WTaSi4 (No. 12), Ti replacing Ta (Ti_Ta), 1 out of 6 | PET-OMAD-S (machine-learned potential) | substitution energy -0.1 eV
WMoAl10 (P312), Ge substituting for Al (site 5 of 5), 1 in 40 | r²SCAN (remark: doubtful: it includes the strain energy of another functional's geometry) | substitution energy 0.8 eV
AlBN2 (No. 156), Mg replacing Al (Mg_Al), 1 out of 9 | r²SCAN (remark: doubtful: it includes the strain energy of another functional's geometry) | substitution energy 3.8 eV
C16 Zr2Ni (I4/mcm), Ta substituting for Zr, 1 in 16 | PBE | substitution energy 0.4 eV